DFT results

crystal; space group; system; method; remark; top zone-centre optical mode [cm⁻¹]
D022 NbAl3; -; uniaxial [001] strain of +1.2%; PBEsol; without LO-TO splitting; 361
In3Al2NP4; R3m; -; GFN1-xTB (tight binding); without LO-TO splitting; 514